DFT results

crystal	symmetry	system	measured	method	remark	result
HMgOF	Pmn21	-	-	DFT (PBEsol)	-	Voigt–Reuss–Hill shear modulus 55.67 GPa; VRH Young's modulus 140.4 GPa; ν (Hill average) 0.261; polycrystalline P-wave velocity 7.728 km/s; speed of sound (shear waves, polycrystal) 4.396 km/s; Debye temperature from elastic constants 707.6 K
hexagonal Ba2Ag2AsSb	P-6m2	Te substituting for As (Te(As)), site fraction 1/4	-	r2SCAN meta-GGA	-	cell length a 4.791 Å; unit-cell parameter c 9.209 Å; mean distance between the dopant and its 3 nearest neighbours 3.000 Å; relative change in volume per atom 2.153 %
(100)-oriented monoclinic In3Ga2Sn2 surface	C2/m	thickness t = 15.3 Å	-	HSE06 hybrid DFT	-	calculated band gap E_g 0.00 eV
monoclinic ZrPt2S2Se4	Cm	sheet, number of layers: 1	-	DFT-LDA	doubtful	CBM depth below vacuum 4.97 eV
(110)-oriented orthorhombic ordered Ga0.5In0.5As surface	Pmc21	thickness t = 3.6 Å	-	r2SCAN meta-GGA	-	surface energy γ 0.45 J/m2
rhombohedral VIn2AlO6	R3	neutral O vacancy (Vac(O)) (site 2 of 2), 40-atom supercell, elemental reference states	-	DFT (PBEsol)	-	defect formation enthalpy ΔH_f 4.19 eV
monoclinic CuSn2GaO4	C2/m	-	-	DFT (PBEsol)	-	bulk modulus K 70 GPa
Zn2In3	-	(100) film, about 11 Å thick	-	DFT-LDA	-	calculated band gap E_g 0.00 eV
trigonal Sr3ScTa2O9	P-3m1	neutral Sc antisite on the Sr site (Sc(Sr)) (site 2 of 2), 30-atom supercell, elemental reference states	-	BEEF-vdW	doubtful: it includes the strain energy of another functional's geometry	defect formation enthalpy ΔH_f 2.40 eV
NiAs-type baria	P63/mmc	-	BaO (cubic, Fm-3m): band gap = 3.8 eV (300 K)	r2SCANh	-	calculated max. energy gap near E_F 3.641 eV; calculated energy of the lowest unoccupied state relative to the highest occupied state 3.641 eV
monoclinic Ti3C2N	C2/m	Zr substituting for Ti (Zr(Ti)) (site 2 of 2), site fraction 1/15	-	r2SCAN meta-GGA	-	cell length a 5.292 Å; unit-cell edge length b 9.179 Å; unit-cell parameter c 3.055 Å; mean distance between the dopant and its 6 nearest neighbours 2.223 Å; relative change in volume per atom 2.104 %
CrGaSe3	P-1	Al substituting for Ga, 1 in 6	-	r2SCAN meta-GGA	-	net magnetic moment of the simulation cell (spin only) 18 μ_B; maximum spin magnetic moment on a single atom 3.050 μ_B
orthorhombic SnSeTe	Pnma	-	-	r2SCAN meta-GGA	-	calculated band gap E_g 0.00 eV
hexagonal Pt2Si3	P63/mmc	Pb substituting for Pt (Pb(Pt)), site fraction 1/12	-	r2SCAN+SOC	-	DOS near E_F (about ±0.4 eV) 0.275 states/eV per atom
Cd2HgTe3	Pmn21	(100) surface, 4.6 Å film	-	r2SCAN+rVV10	-	calculated direct gap E_g,dir 2.030 eV
Mg3Ag3Sn	P63/m	neutral Sn vacancy, 28-atom cell, from the pure elements	-	r2SCAN meta-GGA	-	defect formation enthalpy ΔH_f 1.20 eV